| formula | symmetry | theory | result | experiment |
|---|---|---|---|---|
| SrPd12B6 | R-3m | r2SCAN | ρλ along the worst axis 18.8 ×10⁻¹⁶ Ω m² | - |
| La2MnAlO6 | P4/mmm | r2SCAN+U | V/N 11.4 Å3/atom | - |
| TaMnRu2 | No. 123 | r2SCAN | first-neighbor distance r(Mn–Ru) 2.68 Å; first-neighbor distance r(Ta–Ru) 2.69 Å | - |
| Mg6NiMnO8 | P4/mmm | r2SCAN+U | ΔE to next VB (same spin) 0.10 eV | - |
| Ac2ZnTiO6 | No. 99 | r2SCAN | electron effective mass m* 3.30 m0 | - |
| Hf6RuAl2 | No. 189 | r2SCAN | average partial charge on hafnium by Bader partitioning 0.84 e; average partial charge on ruthenium by Bader partitioning -2.37 e; average partial charge on aluminum by Bader partitioning -1.33 e | - |
| Tl2TiCl5F | No. 107 | r2SCAN+rVV10 shifted to the HSE06 gap | direct absorption edge (α = 1 μm⁻¹) 3.33 eV; theoretical absorption edge offset above E_g 0.56 eV; direct absorption edge (α = 10 μm⁻¹) 3.50 eV; direct-transition absorption coefficient α(589 nm) 0.00 per μm; photovoltaic efficiency limit of a 0.5 μm film from direct optical transitions 1.9 % | - |
| La2Co12P7 | No. 174 | r2SCAN | theoretical band gap E_g 0.00 eV | - |
| monoclinic Cu2SiS3 | - | r2SCAN | electron density-of-states effective mass 0.31 m0; effective density of states at the conduction band edge at 300 K 4.4e+18 cm^-3; spacing of the two lowest CBs 0.54 eV; valence-band hole effective mass 1.2 m0; density-of-states mass m_d* for holes 2.1 m0; effective DOS N_v (T = 300 K) 7.4e+19 cm^-3 | - |
| InGaRhS4 | No. 74 | r2SCAN | imaginary part of the dielectric constant due to interband transitions at 3 eV 6.1; imaginary part of the dielectric constant due to interband transitions at 5 eV 8.4 | - |
| Ti6ZnGa2 | No. 12 | r2SCAN | plasma frequency ω_p 2.75 eV; RMS Fermi velocity 2.56 ×10⁵ m/s; electrical resistivity times electron MFP 17.9 ×10⁻¹⁶ Ω m²; minimum plasma energy ħω_p 1.48 eV; maximum plasma frequency 3.96 eV; electrical resistivity times electron mean free path (ρ·λ) for transport along the best axis 9.30 ×10⁻¹⁶ Ω m² | - |
| KTlCuBr6 | No. 1 | r2SCAN+rVV10 shifted to the HSE06 gap | theoretical absorption edge offset above E_g 0.14 eV; direct absorption edge (α = 10 μm⁻¹) 3.26 eV; direct-transition absorption coefficient α(589 nm) 0.00 per μm; photovoltaic efficiency limit of a 0.5 μm film from direct optical transitions 13.7 % | - |
| Mg6Zn5 | No. 12 | r2SCAN | average Bader volume per Mg atom 7.4 Å3; average Bader volume per Zn atom 31.8 Å3 | - |
| SnTe | P63/mmc | r2SCAN+rVV10 | formation energy from the elements -0.22 eV atom⁻¹ | SnTe (Fm-3m): formation enthalpy -61.9 kJ/mol (298.15 K) |
| Rb3TeSe2 | No. 189 | r2SCAN+rVV10 | V/N 41.1 Å3/atom | - |
| AgB2AsO6 | No. 15 | r2SCAN+rVV10 shifted to the HSE06 gap | direct absorption edge (α = 1 μm⁻¹) 3.88 eV; theoretical absorption edge offset above E_g 0.46 eV; direct absorption edge (α = 10 μm⁻¹) 6.21 eV; direct-transition absorption coefficient α(589 nm) 0.00 per μm; photovoltaic efficiency limit of a 0.5 μm film from direct optical transitions 0.5 % | - |
| Ba5Ga2Ge7 | No. 12 | r2SCAN | barium 5p occupation number per atom 6.0; barium 5p band centre (filled states only, Fermi level at zero) -13.98 eV; gallium 4s occupation number per atom 1.2; gallium 4s band centre (filled states only, Fermi level at zero) -6.73 eV; gallium 4p occupation number per atom 2.3; gallium 4p band centre (filled states only, Fermi level at zero) -3.62 eV | - |
| Y3SiS2 | Immm | r2SCAN | first-neighbor distance r(Y–Si) 2.81 Å; first-neighbor distance r(Y–S) 2.82 Å | - |
| HfRh3Ge2 | No. 194 | r2SCAN | volume-normalized absorption cross section of a small nanosphere in water (400–700 nm) 12 μm²/μm³; volume-normalized absorption cross section of a small nanosphere in water (700–1350 nm) 5.4 μm²/μm³ | - |
| Au6Zn5Al | No. 12 | r2SCAN | optical reflectivity R at 450 nm 71 %; optical reflectivity R at 550 nm 69 %; optical reflectivity R at 633 nm 69 %; optical reflectivity R at 650 nm 69 % | - |
| K2EuF6 | No. 71 | r2SCAN | saturation magnetization 0.39 T | - |
| Ac2SnS5 | No. 55 | r2SCAN | energy above the convex hull 0.0 meV/atom; cohesive energy E_c 4.93 eV atom⁻¹; density 6.21 g/cm³; formation energy E_f calculated with spin–orbit coupling (SOC) -1.792 eV atom⁻¹ | - |
| YTiP | No. 62 | r2SCAN | yttrium 4d occupation number per atom 2.3; yttrium 4d band centre (filled states only, Fermi level at zero) -2.26 eV; titanium 3d occupation number per atom 2.9; titanium 3d band centre (filled states only, Fermi level at zero) -1.35 eV; phosphorus 3p occupation number per atom 3.9; phosphorus 3p band centre (filled states only, Fermi level at zero) -3.73 eV | - |
| C16H26N2O7 | No. 1 | r2SCAN+rVV10 | Pugh's ratio B/G 2.10; longitudinal speed of sound 4.32 km s⁻¹; speed of sound (transverse waves) 2.33 km s⁻¹; Debye velocity 2.60 km s⁻¹; Θ_D 385 K; minimum lattice contribution to the thermal conductivity 1.2 W/(m K) | - |